GGA-PBE predicts that orthorhombic AlFe3Ni3Sb (Amm2, no. 38) ((001) in-plane biaxial strain of +1.5%) has a magnetic moment per atom of 0.82 Bohr magnetons per atom.

Measurements on unstrained Co3S2Sn2 (shandite, R-3m) find a saturation moment per atom of 0.13 μB. HSE gives shandite-type Co3S2Sn2 ((0001) in-plane biaxial strain of -1%) a magnetic moment per atom of 0.14 Bohr magnetons per atom.

RPBE predicts that Co2CuIn (P3m1) has a magnetic moment per atom of 0.84 Bohr magnetons per atom.

rev-vdW-DF2 predicts that VSn3S7Se (P3m1) (+1% biaxial strain in the (0001) plane) has a magnetic moment per atom of 0.08 Bohr magnetons per atom.